Task: estimate the PBEsol+SOC result for Cr2Te3 (R-3).
Answer: density of states within about 0.2 eV of the Fermi level 0.340 states/eV per atom, largest spin moment on one atom 3.135 μB and largest orbital moment on one atom, in size 0.026 μB
Measurements on Cr2Te3 (P-31c) find an ordered moment of 2.1 μB (for Cr, neutron diffraction).

Q: What does BEEF-vdW give for BeHgCuTe3 (Imm2)?
A: The density of states within about 0.2 eV of the Fermi level is 0.389 states/eV per atom.